Calculated properties

Formula & Theory & Remark & Result \\
\hline
amorphous Zr50Ta28Nb22 oxide & r2SCAN+rVV10 & a learned potential made the glass & phonon heat capacity Cv(100 K) in the harmonic approximation 0.160 J/g·K; phonon heat capacity Cv(150 K) in the harmonic approximation 0.245 J/g·K; phonon heat capacity Cv(200 K) in the harmonic approximation 0.310 J/g·K; phonon heat capacity Cv(250 K) in the harmonic approximation 0.359 J/g·K; phonon heat capacity Cv(300 K) in the harmonic approximation 0.395 J/g·K; phonon heat capacity Cv(400 K) in the harmonic approximation 0.442 J/g·K \\
glassy Ge₁₈.₇Ti₁₄.₇O₆₆.₇ & r2SCAN+rVV10 & a learned potential made the glass & phonon heat capacity Cv(500 K) in the harmonic approximation 0.688 J/g·K; phonon heat capacity Cv(600 K) in the harmonic approximation 0.717 J/g·K \\
glassy Hf₁₉.₇Ti₁₀.₃Si₃.₃O₆₆.₇ & r2SCAN+rVV10 & a learned potential made the glass & phonon heat capacity Cv(100 K) in the harmonic approximation 0.139 J/g·K; phonon heat capacity Cv(150 K) in the harmonic approximation 0.213 J/g·K; phonon heat capacity Cv(200 K) in the harmonic approximation 0.272 J/g·K; phonon heat capacity Cv(250 K) in the harmonic approximation 0.318 J/g·K; phonon heat capacity Cv(300 K) in the harmonic approximation 0.352 J/g·K; phonon heat capacity Cv(400 K) in the harmonic approximation 0.397 J/g·K \\
glassy Ti₂₉.₉Ta₃O₆₇.₂ & r2SCAN+rVV10 & a learned potential made the glass & phonon heat capacity Cv(500 K) in the harmonic approximation 0.719 J/g·K; phonon heat capacity Cv(600 K) in the harmonic approximation 0.747 J/g·K \\
glassy boron-carbon-nitrogen (18 at.% B, 65 at.% C and 17 at.% N, 2.546 g/cm3) & r2SCAN+rVV10 & a learned potential made the glass & phonon heat capacity Cv(100 K) in the harmonic approximation 0.124 J/g·K; phonon heat capacity Cv(150 K) in the harmonic approximation 0.275 J/g·K; phonon heat capacity Cv(200 K) in the harmonic approximation 0.446 J/g·K; phonon heat capacity Cv(250 K) in the harmonic approximation 0.618 J/g·K; phonon heat capacity Cv(300 K) in the harmonic approximation 0.781 J/g·K; phonon heat capacity Cv(400 K) in the harmonic approximation 1.07 J/g·K \\
amorphous Al50La30Y13Ti7 oxide & r2SCAN+rVV10 & a learned potential made the glass & phonon heat capacity Cv(100 K) in the harmonic approximation 0.196 J/g·K; phonon heat capacity Cv(150 K) in the harmonic approximation 0.297 J/g·K; phonon heat capacity Cv(200 K) in the harmonic approximation 0.378 J/g·K; phonon heat capacity Cv(250 K) in the harmonic approximation 0.440 J/g·K; phonon heat capacity Cv(300 K) in the harmonic approximation 0.487 J/g·K; phonon heat capacity Cv(400 K) in the harmonic approximation 0.549 J/g·K \\
amorphous Si28Ga10Se62 & r2SCAN+rVV10 & a learned potential made the glass & phonon heat capacity Cv(500 K) in the harmonic approximation 0.375 J/g·K; phonon heat capacity Cv(600 K) in the harmonic approximation 0.380 J/g·K \\
glassy Si₂₀.₅Y₉.₇Al₅.₇O₆₄.₁ & r2SCAN+rVV10 & a learned potential made the glass & phonon heat capacity Cv(500 K) in the harmonic approximation 0.781 J/g·K; phonon heat capacity Cv(600 K) in the harmonic approximation 0.824 J/g·K \\